Within transition-state theory on rev-vdW-DF2//r2SCAN+rVV10 (no better than guessing on published processes), the initial uptake of tricarbonyl(trimethylenemethane)ruthenium after the inhibitor acetic acid (100 Pa; a full layer wherever it stays) on Cu with native oxide, represented by Cu2O(100) bearing 5.6 bridging OH/nm², compared to a-SiO2 bearing 4.1 OH/nm² (precursor pressure of 10 Pa) (remark: this method missed its lab check on sticking probabilities; first steps on ideal surfaces, not a film's selectivity; one patch of a glass that a learned potential made; the limits are for a further step that takes 1 s or no time; the reference surface relaxed to a lower form; the slab has a lower form; this approach missed its lab check on selectivity; uptake on SiO2 may be too high; uptake on oxidised Cu is rough) is found to have a lower bound of log10 of the oxidized-Cu-to-SiO2 uptake-rate ratio at 150 °C of -4.6 and an upper bound on log10(r_ox-Cu/r_SiO2) at 150 °C of -3.3.